Computed values

PET-OMat-S (machine-learned potential) predicts that Hf3Ti2Ga3 (P63/mcm) (-0.8% biaxial strain in the (0001) plane) has an E_strained − E_unstrained of 2.239 meV atom⁻¹ and an average of the two in-plane principal stresses (tension taken as positive) of -2.488 GPa.

GGA-PBE predicts that a sheet of Pb2SSe (-1% uniaxial strain in its plane, at right angles to a shortest lattice vector) has an E_strained − E_unstrained of 0.361 meV atom⁻¹ and a uniaxial stress as force per unit width (positive for tension) of -0.252 N/m.

SevenNet-l3i5 (machine-learned potential) gives cubic Ti-Sn compound Ti3Sn (Pm-3m, No. 221) (-1.5% uniaxial strain along [001]) an E_strained − E_unstrained of 0.465 meV atom⁻¹ and a uniaxial normal stress (compression negative) of -0.528 GPa.

r²SCAN gives orthorhombic strontium zirconate (Pnma, No. 62) (-1% uniaxial strain along [010]) an E_strained − E_unstrained of 1.149 meV atom⁻¹ and a uniaxial normal stress (compression negative) of -2.481 GPa.

Stillinger-Weber (force field) gives a sheet of MoSeTe (+2.4% biaxial strain in its plane) an E_strained − E_unstrained of 13.62 meV atom⁻¹ and an average in-plane stress (tensile positive) of 2.525 N/m.

MACE-MPA-0 (machine-learned potential) predicts that Ga6N5P (Cm) (+4.5% biaxial strain in the (001) plane) has an E_strained − E_unstrained of 31.80 meV atom⁻¹ and an average of the two in-plane principal stresses (tension taken as positive) of 8.107 GPa.

EAM (force field) gives tetragonal Fe-Co-Ni compound Fe3Co2Ni (P4/mmm, No. 123) (+2% uniaxial strain along [001]) an E_strained − E_unstrained of 0.806 meV atom⁻¹ and a uniaxial normal stress (compression negative) of 1.114 GPa.

PBE+D3(BJ) gives monoclinic Mo4S5Te3 (Pm, No. 6) (+1% uniaxial strain along [010]) an E_strained − E_unstrained of 0.966 meV atom⁻¹ and a uniaxial normal stress (compression negative) of 1.706 GPa.

MACE-MPA-0 (machine-learned potential) predicts that rhombohedral Bi2RuFeO6 (bismuth ruthenium iron oxide) (R3, No. 146) (+2.4% biaxial strain in the (0001) plane) (remark: not the ground state) has an E_strained − E_unstrained of 1.792 meV atom⁻¹ and an average of the two in-plane principal stresses (tension taken as positive) of 3.010 GPa.

optB88-vdW gives half-Heusler TiCoSb (F-43m) (+1.2% uniaxial strain along [110]) an E_strained − E_unstrained of 1.288 meV atom⁻¹ and a uniaxial normal stress (compression negative) of 2.109 GPa.

PET-MAD-S 1.6 (machine-learned potential) predicts that hexagonal Lu-Pd-In compound LuPdIn (P-62m, No. 189) (+2% biaxial strain in the (0001) plane, other dimensions held) has an E_strained − E_unstrained of 10.10 meV atom⁻¹ and an average of the two in-plane principal stresses (tension taken as positive) of 3.743 GPa.

PET-MAD-S 1.6 (machine-learned potential) predicts that trigonal Cu2InGaO4 (copper indium gallium oxide) (P-3m1, No. 164) (+2% biaxial strain in the (10-10) plane, other dimensions held) has an E_strained − E_unstrained of 11.85 meV atom⁻¹ and an average of the two in-plane principal stresses (tension taken as positive) of 7.436 GPa.

GGA-PBEsol gives SnSi2O6 (C2) (-0.8% biaxial strain in the (001) plane) an E_strained − E_unstrained of 0.571 meV atom⁻¹ and an average of the two in-plane principal stresses (tension taken as positive) of -0.475 GPa.

MACE-MPA-0 (machine-learned potential) gives orthorhombic Ta2CrC3 (tantalum chromium carbide) (Immm, No. 71) (+1% biaxial strain in the (001) plane) an E_strained − E_unstrained of 3.334 meV atom⁻¹ and an average of the two in-plane principal stresses (tension taken as positive) of 5.094 GPa.

PET-OMAD-S (machine-learned potential) predicts that CuIn5Se8 (P-42m) (+2% biaxial strain in the (001) plane) has an E_strained − E_unstrained of 2.741 meV atom⁻¹ and an average of the two in-plane principal stresses (tension taken as positive) of 0.786 GPa.

PET-OMat-S (machine-learned potential) predicts that rhombohedral SnSi6C7 (R3m, No. 160) (+2% biaxial strain in the (0001) plane) has an E_strained − E_unstrained of 12.82 meV atom⁻¹ and an average of the two in-plane principal stresses (tension taken as positive) of 8.779 GPa.